{"formula": "amorphous 2:1:3 indium-gallium-zinc oxide", "case": "O atom (bonded to 2 In and 2 Zn; 3.82 Å from the defect) at interstitial H (charge -1; as a hydroxyl; nearest metals Zn at 2.5 Å, In at 2.5 Å, Zn at 2.5 Å, Zn at 2.6 Å and In at 2.7 Å)", "xc": "HSE06 on r²SCAN geometries", "remark": "such values missed their lab check; a learned potential made the glass; it may ionize in a larger cell; metals trap two of the electrons, and in HSE06 such forms are almost never as stable as charge +1", "C_Q(¹⁷O) [MHz]": 1.43}
{"formula": "amorphous gallium-zinc oxide (1:5 Ga:Zn)", "case": "O atom (bonded to 1 Ga and 2 Zn; 2.58 Å from the defect) at an O vacancy holding one H (charge -1; as H on metal; the missing O was bonded to 1 Ga and 3 Zn; nearest metals Ga at 1.6 Å, Zn at 1.7 Å, Zn at 2.1 Å, Zn at 2.2 Å and Zn at 3.0 Å)", "xc": "r²SCAN", "remark": "such values missed their lab check; a learned potential made the glass; it may ionize in a larger cell; metals trap two of the electrons, and in HSE06 such forms are almost never as stable as charge +1", "C_Q(¹⁷O) [MHz]": 4.91, "electric field gradient asymmetry parameter": 0.37}
{"formula": "amorphous indium-gallium oxide (2:1 In:Ga)", "case": "O atom (bonded to 4 In; 2.71 Å from the defect) at interstitial H (charge -1; as a hydroxyl; nearest metals In at 2.1 Å, In at 2.4 Å, In at 2.4 Å, In at 2.7 Å and In at 2.8 Å)", "xc": "r²SCAN", "remark": "such values missed their lab check; a learned potential made the glass; the structure isn't a minimum in HSE06; it may ionize in a larger cell; metals trap two of the electrons, and in HSE06 such forms are almost never as stable as charge +1", "C_Q(¹⁷O) [MHz]": 2.59, "electric field gradient asymmetry parameter": 0.49}
{"formula": "amorphous 1:4:1 indium-gallium-zinc oxide", "case": "O atom (bonded to 1 In and 2 Ga; 3.30 Å from the defect) at interstitial H (charge -1; as H on metal; nearest metals Zn at 1.7 Å, Zn at 1.7 Å, Ga at 2.6 Å, Ga at 3.1 Å and In at 3.3 Å)", "xc": "HSE06 on r²SCAN geometries", "remark": "such values missed their lab check; a learned potential made the glass; usually not the lowest form at this charge", "C_Q(¹⁷O) [MHz]": 6.09}
{"formula": "amorphous indium-zinc oxide (1:2 In:Zn)", "case": "O atom (bonded to 2 In and 2 Zn at 1.95 to 2.29 Å), no defects, quench #6", "xc": "r²SCAN with semicore states", "remark": "such values missed their lab check; a learned potential made the glass", "C_Q(¹⁷O) [MHz]": -1.75}
{"formula": "amorphous indium-gallium oxide (1:5 In:Ga)", "case": "O atom (bonded to 2 In and 1 Ga; 2.74 Å from the defect) at an O vacancy holding two H (charge 0; as two H on metals; the missing O was bonded to 1 In and 2 Ga; nearest metals Ga at 1.6 Å, Ga at 2.1 Å, In at 2.4 Å, Ga at 3.2 Å and Ga at 3.6 Å)", "xc": "LAK on r²SCAN geometries", "remark": "such values missed their lab check; a learned potential made the glass", "C_Q(¹⁷O) [MHz]": 4.03}
{"formula": "amorphous 1:2:1 indium-gallium-zinc oxide", "case": "O atom (bonded to 3 Ga; 2.83 Å from the defect) at an O vacancy holding one H (charge -1; as H on metal; the missing O was bonded to 1 In and 2 Ga; nearest metals Ga at 1.7 Å, Ga at 2.1 Å, Ga at 2.5 Å, In at 3.2 Å and In at 3.4 Å)", "xc": "HSE06 on r²SCAN geometries", "remark": "such values missed their lab check; a learned potential made the glass; metals trap two of the electrons, and in HSE06 such forms are almost never as stable as charge +1; includes a lasting rearrangement of the glass; the sign means little, as η is near 1", "C_Q(¹⁷O) [MHz]": 3.19}
{"formula": "amorphous In-Ga-Zn oxide (In:Ga:Zn = 3:2:1)", "case": "O atom (bonded to 3 In at 2.00 to 2.07 Å), defect-free, quenched sample 5", "xc": "r²SCAN with semicore states", "remark": "such values missed their lab check; a learned potential made the glass", "C_Q(¹⁷O) [MHz]": 5.97}
{"formula": "amorphous gallium-zinc oxide (2:1 Ga:Zn)", "case": "O atom (bonded to 2 Ga and 1 Zn; 2.60 Å from the defect) at an O vacancy holding two H (charge 0; as two H on metals; the missing O was bonded to 2 Ga and 1 Zn; nearest metals Ga at 1.7 Å, Zn at 1.8 Å, Ga at 2.1 Å, Ga at 3.0 Å and Ga at 3.3 Å)", "xc": "LAK on r²SCAN geometries", "remark": "such values missed their lab check; a learned potential made the glass", "C_Q(¹⁷O) [MHz]": 4.64}
{"formula": "amorphous indium-zinc oxide (5:1 In:Zn)", "case": "O atom (bonded to 3 In at 2.06 to 2.12 Å), no defects, quench #7", "xc": "LAK on r²SCAN geometries", "remark": "such values missed their lab check; a learned potential made the glass", "C_Q(¹⁷O) [MHz]": 4.82}
{"formula": "amorphous gallium-zinc oxide (5:1 Ga:Zn)", "case": "O atom (bonded to 3 Ga; 3.88 Å from the defect) at interstitial H (charge +1; as a hydroxyl; nearest metals Ga at 2.4 Å, Ga at 2.5 Å, Ga at 2.9 Å, Ga at 3.1 Å and Zn at 3.3 Å)", "xc": "HSE06 on r²SCAN geometries", "remark": "such values missed their lab check; a learned potential made the glass; the sign means little, as η is near 1", "C_Q(¹⁷O) [MHz]": 4.91}
{"formula": "amorphous 5:1:3 indium-gallium-zinc oxide", "case": "O atom (bonded to 2 In, 1 Ga and 1 Zn at 1.88 to 2.57 Å), no defects, quench #5", "xc": "LAK on r²SCAN geometries", "remark": "such values missed their lab check; a learned potential made the glass", "C_Q(¹⁷O) [MHz]": 3.60}
{"formula": "amorphous indium-zinc oxide (1:5 In:Zn)", "case": "O atom (bonded to 1 In and 3 Zn; 2.97 Å from the defect) at an O vacancy holding two H (charge +2; as one H on metal and a hydroxyl; the missing O was bonded to 4 Zn; nearest metals Zn at 1.7 Å, Zn at 2.0 Å, Zn at 2.2 Å, Zn at 2.6 Å and In at 3.1 Å)", "xc": "r²SCAN", "remark": "such values missed their lab check; a learned potential made the glass; includes a lasting rearrangement of the glass", "C_Q(¹⁷O) [MHz]": -1.63, "electric field gradient asymmetry parameter": 0.50}
{"formula": "amorphous gallium-zinc oxide (1:1 Ga:Zn)", "case": "O atom (bonded to 2 Ga and 1 Zn; 3.18 Å from the defect) at an O vacancy holding one H (charge -1; as H on metal; the missing O was bonded to 1 Ga and 3 Zn; nearest metals Zn at 1.7 Å, Zn at 1.9 Å, Ga at 2.2 Å, Zn at 2.6 Å and Ga at 3.2 Å)", "xc": "r²SCAN", "remark": "such values missed their lab check; a learned potential made the glass; metals trap two of the electrons", "C_Q(¹⁷O) [MHz]": 5.23, "electric field gradient asymmetry parameter": 0.64}
{"formula": "amorphous 1:1:2 indium-gallium-zinc oxide", "case": "O atom (bonded to 2 In and 1 Ga; 2.75 Å from the defect) at an O vacancy holding two H (charge 0; as two H on metals; the missing O was bonded to 2 In and 2 Zn; nearest metals Zn at 1.8 Å, In at 2.2 Å, In at 2.4 Å, Zn at 2.6 Å and Ga at 3.3 Å)", "xc": "LAK on r²SCAN geometries", "remark": "such values missed their lab check; a learned potential made the glass", "C_Q(¹⁷O) [MHz]": 3.95}
{"formula": "amorphous 1:1:4 indium-gallium-zinc oxide", "case": "O atom (bonded to 1 Ga and 3 Zn at 1.87 to 2.00 Å), no defects, quench #5", "xc": "LAK on r²SCAN geometries", "remark": "such values missed their lab check; a learned potential made the glass", "C_Q(¹⁷O) [MHz]": 2.05}